Computed values

1. Sc2S2IBr in Pmm2: HSE calculated minimum vertical gap between the valence and conduction bands 2.75 eV, calculated electronic band gap E_g with SOC included 2.56 eV, calculated lowest direct bandgap including spin-orbit interaction 2.62 eV
2. alpha-SmB3O6: HSE (remark: 4f levels left out) calculated minimum vertical gap between the valence and conduction bands 7.55 eV